Simulation summary

r²SCAN gives a neutral Cuᵢ center in AlIn₅As₄Sb₂ in No. 1 (24-site supercell) a calculated electronic gap between occupied and empty levels of 0.000 eV.
HSE06 predicts that a neutral Sb vacancy (site 2 of 2) in Cs4Sb2O5 in Cm (44-atom cell) has a calculated electronic gap between occupied and empty levels of 0.688 eV, a total magnetic moment per cell of 1 μ_B and a highest spin magnetic moment among all atomic sites of 0.894 μ_B.
HSE06+D3(BJ) gives a S_{Br} center (site 1 of 3) in ZrIBr₂ in No. 38 (1 in every 16 substituted) a calculated electronic gap between occupied and empty levels of 0.000 eV.
r²SCAN predicts that a Si_{N} center (site 1 of 3) in CrBa₅N₅ in No. 12 (1 in every 20 substituted) has a calculated electronic gap between occupied and empty levels of 0.000 eV.
HSE06 gives GaInAsSb in No. 8 a calculated electronic gap between occupied and empty levels of 0.115 eV.
PBEsol predicts that Mn substituting for Si (site 1 of 2) in α-Si3N4 in P31c (1 in 24) has a calculated electronic gap between occupied and empty levels of 0.295 eV.
HSE06 predicts that TiTlCs₂Br₆ in No. 139 has a calculated electronic gap between occupied and empty levels of 2.644 eV and a highest spin magnetic moment among all atomic sites of 0.914 μ_B.
HSE06 gives a neutral V_{Br} center (site 2 of 2) in TlScK₂Br₆ in No. 146 (30-site supercell) a calculated electronic gap between occupied and empty levels of 0.050 eV, a total magnetic moment per cell of 1 μ_B and a highest spin magnetic moment among all atomic sites of 0.545 μ_B.
HISS gives a Ge_{B} center in SrB₂PtO₆ in No. 148 (x_Ge = 25%) a calculated electronic gap between occupied and empty levels of 2.449 eV, a total magnetic moment per cell of 1 μ_B and a highest spin magnetic moment among all atomic sites of 0.176 μ_B.
r2SCAN0 gives Zn substituting for Tl (site 2 of 2) in LaScTl2Se4 in P2/m (1 in 8) a calculated electronic gap between occupied and empty levels of 1.605 eV, a total magnetic moment per cell of 1 μ_B and a highest spin magnetic moment among all atomic sites of 0.269 μ_B.
LDA predicts that a Zn_{Cu} center in Cu₂PtC₆N₈H₆ in No. 164 (1 in every 6 substituted) (remark: doubtful: the k-points may have missed a band edge, or a crossing of bands) has a calculated electronic gap between occupied and empty levels of 0.018 eV.
HSE06 predicts that a Ta_{Sn} center in a sheet of SnTeS₄ (1 in every 12 substituted) has a calculated electronic gap between occupied and empty levels of 0.706 eV, a total magnetic moment per cell of 1 μ_B and a highest spin magnetic moment among all atomic sites of 0.342 μ_B.
LDA predicts that Sr₄GeSeI₂ in No. 10 has a calculated electronic gap between occupied and empty levels of 0.088 eV.
HSE06 gives a neutral Asᵢ center in ordered In₀.₇₅Al₀.₂₅As in No. 160 (48-site supercell) (remark: doubtful: a missing or small moment may come from starting with too little spin, or none) a calculated electronic gap between occupied and empty levels of 0.000 eV, a total magnetic moment per cell of 0.000 μ_B and a highest spin magnetic moment among all atomic sites of 0.000 μ_B.
r2SCAN+rVV10 gives a neutral Cd_{Sn} center (site 1 of 2) in SnCdO₂ in No. 25 (24-site supercell) (remark: doubtful: a label or description may not fit the structure that was computed) a calculated electronic gap between occupied and empty levels of 0.372 eV.
LDA predicts that a neutral S vacancy (site 1 of 3) in Zr2S3Te in C2/m (36-atom cell) has a calculated electronic gap between occupied and empty levels of 0.000 eV.
DD-r2SCANH predicts that a Be_{Ga} center in alpha-Ga₂O₃ (1 in every 16 substituted) has a calculated electronic gap between occupied and empty levels of 0.000 eV, a total magnetic moment per cell of 1 μ_B and a highest spin magnetic moment among all atomic sites of 0.238 μ_B.
WC gives a S_{P} center (next to 1 Al and 3 Ga) in Al₂GaPAs₂ in No. 156 (1 in every 8 substituted) a calculated electronic gap between occupied and empty levels of 0.000 eV.
r2SCAN+rVV10 predicts that a Si_{As} center (site 1 of 2) in Ga₃NPAs in No. 156 (1 in every 8 substituted) (remark: doubtful: the moment doesn't fit the electron count, so bands are partly filled on this k-mesh) has a calculated electronic gap between occupied and empty levels of 0.000 eV.
DD-RSH-CAM gives a neutral V_{O} center in FeLaCa₂O₆ in No. 148 (40-site supercell) (remark: not the ground state) a calculated electronic gap between occupied and empty levels of 1.266 eV, a total magnetic moment per cell of 12 μ_B and a highest spin magnetic moment among all atomic sites of 3.837 μ_B.
HSE06 predicts that a neutral V_{P} center (next to 1 Al and 3 Ga) in AlGa₄P₃Sb₂ in No. 8 (30-site supercell) has a calculated electronic gap between occupied and empty levels of 0.000 eV.
PBEsol predicts that a neutral V_{Ge} center (site 6 of 9) in ordered Ge₀.₅₆₂₅Si₀.₄₃₇₅ in No. 25 (32-site supercell) has a calculated electronic gap between occupied and empty levels of 0.000 eV.
LDA gives a neutral V_{In} center (site 2 of 8) in ordered InAs₀.₃₇₅Sb₀.₆₂₅ in No. 160 (48-site supercell) (remark: doubtful: the moment doesn't fit the electron count, so bands are partly filled on this k-mesh) a calculated electronic gap between occupied and empty levels of 0.000 eV.
LDA gives a neutral V_{In} center (site 7 of 7) in GaIn₇As₅Sb₃ in No. 6 (32-site supercell) a calculated electronic gap between occupied and empty levels of 0.000 eV.